Calculated properties

scalar-relativistic r2SCAN predicts that the free, non-ionized lead atom (lowest spin-unrestricted state found) has a highest occupied orbital energy of -4.20 eV.
scalar-relativistic r2SCAN gives the Cr–Ag pair (neutral atoms, isolated) (lowest electronic state found) a HOMO eigenvalue at an interatomic distance of 2 Å of -3.98 eV, a HOMO eigenvalue at an interatomic distance of 2.2 Å of -4.11 eV and a HOMO eigenvalue at an interatomic distance of 2.4 Å of -4.21 eV.
scalar-relativistic r2SCAN gives the Ar–Br pair (neutral atoms, isolated) (lowest electronic state found) a HOMO eigenvalue at an interatomic distance of 1.8 Å of -3.49 eV, a HOMO eigenvalue at an interatomic distance of 2 Å of -5.07 eV, a HOMO eigenvalue at an interatomic distance of 2.2 Å of -6.39 eV, a HOMO eigenvalue at an interatomic distance of 2.4 Å of -7.24 eV, a HOMO eigenvalue at an interatomic distance of 2.6 Å of -7.37 eV and a HOMO eigenvalue at an interatomic distance of 2.8 Å of -7.48 eV.
scalar-relativistic r2SCAN predicts that the Rh–Lu pair (neutral atoms, isolated) (lowest electronic state found) has a HOMO eigenvalue at an interatomic distance of 0.35 Å of -5.19 eV, a HOMO eigenvalue at an interatomic distance of 0.4 Å of -2.57 eV, a HOMO eigenvalue at an interatomic distance of 0.45 Å of -3.42 eV, a HOMO eigenvalue at an interatomic distance of 0.5 Å of -2.96 eV, a HOMO eigenvalue at an interatomic distance of 0.6 Å of -2.68 eV and a HOMO eigenvalue at an interatomic distance of 0.7 Å of -2.76 eV.
scalar-relativistic r2SCAN gives an isolated pair of neutral Li and Y atoms (lowest electronic state found) a HOMO eigenvalue at an interatomic distance of 1.4 Å of -3.75 eV, a HOMO eigenvalue at an interatomic distance of 1.5 Å of -3.74 eV, a HOMO eigenvalue at an interatomic distance of 1.6 Å of -3.73 eV, a HOMO eigenvalue at an interatomic distance of 1.8 Å of -3.69 eV, a HOMO eigenvalue at an interatomic distance of 2 Å of -3.65 eV and a HOMO eigenvalue at an interatomic distance of 2.2 Å of -3.49 eV.
scalar-relativistic r2SCAN gives an isolated pair of neutral Sc and Ta atoms (lowest electronic state found) a HOMO eigenvalue at an interatomic distance of 0.3 Å of -5.81 eV, a HOMO eigenvalue at an interatomic distance of 0.35 Å of -6.58 eV, a HOMO eigenvalue at an interatomic distance of 0.4 Å of -6.31 eV, a HOMO eigenvalue at an interatomic distance of 0.45 Å of -6.23 eV, a HOMO eigenvalue at an interatomic distance of 0.5 Å of -6.18 eV and a HOMO eigenvalue at an interatomic distance of 0.6 Å of -6.22 eV.
scalar-relativistic r2SCAN predicts that the Sc–Sn pair (neutral atoms, isolated) (lowest electronic state found) has a HOMO eigenvalue at an interatomic distance of 1.2 Å of -3.97 eV, a HOMO eigenvalue at an interatomic distance of 1.3 Å of -3.73 eV, a HOMO eigenvalue at an interatomic distance of 1.4 Å of -3.10 eV, a HOMO eigenvalue at an interatomic distance of 1.5 Å of -3.88 eV, a HOMO eigenvalue at an interatomic distance of 1.6 Å of -3.89 eV and a HOMO eigenvalue at an interatomic distance of 1.8 Å of -3.98 eV.
scalar-relativistic r2SCAN gives the N–Pt pair (neutral atoms, isolated) (lowest electronic state found) a HOMO eigenvalue at an interatomic distance of 1.1 Å of -3.77 eV, a HOMO eigenvalue at an interatomic distance of 1.2 Å of -4.11 eV, a HOMO eigenvalue at an interatomic distance of 1.3 Å of -4.54 eV, a HOMO eigenvalue at an interatomic distance of 1.4 Å of -5.00 eV and a HOMO eigenvalue at an interatomic distance of 1.5 Å of -5.43 eV.
scalar-relativistic r2SCAN predicts that the F–Lu pair (neutral atoms, isolated) (lowest electronic state found) has a HOMO eigenvalue at an interatomic distance of 0.5 Å of -5.10 eV, a HOMO eigenvalue at an interatomic distance of 0.6 Å of -3.77 eV, a HOMO eigenvalue at an interatomic distance of 0.7 Å of -2.73 eV, a HOMO eigenvalue at an interatomic distance of 0.8 Å of -2.86 eV, a HOMO eigenvalue at an interatomic distance of 0.9 Å of -2.94 eV and a HOMO eigenvalue at an interatomic distance of 1 Å of -3.42 eV.
scalar-relativistic r2SCAN predicts that an isolated pair of neutral Cl and Rb atoms (lowest electronic state found) has a HOMO eigenvalue at an interatomic distance of 1.8 Å of -3.53 eV, a HOMO eigenvalue at an interatomic distance of 2 Å of -4.52 eV and a HOMO eigenvalue at an interatomic distance of 2.2 Å of -5.08 eV.
scalar-relativistic r2SCAN predicts that the Ne–Au pair (neutral atoms, isolated) (lowest electronic state found) has a HOMO eigenvalue at an interatomic distance of 0.6 Å of -4.33 eV, a HOMO eigenvalue at an interatomic distance of 0.7 Å of -4.37 eV, a HOMO eigenvalue at an interatomic distance of 0.8 Å of -3.41 eV, a HOMO eigenvalue at an interatomic distance of 0.9 Å of -2.80 eV, a HOMO eigenvalue at an interatomic distance of 1 Å of -2.44 eV and a HOMO eigenvalue at an interatomic distance of 1.1 Å of -2.24 eV.
scalar-relativistic r2SCAN gives the Ti–W pair (neutral atoms, isolated) (lowest electronic state found) a HOMO eigenvalue at an interatomic distance of 0.7 Å of -4.52 eV, a HOMO eigenvalue at an interatomic distance of 0.8 Å of -5.33 eV, a HOMO eigenvalue at an interatomic distance of 0.9 Å of -5.67 eV, a HOMO eigenvalue at an interatomic distance of 1 Å of -5.23 eV, a HOMO eigenvalue at an interatomic distance of 1.1 Å of -4.96 eV and a HOMO eigenvalue at an interatomic distance of 1.2 Å of -3.92 eV.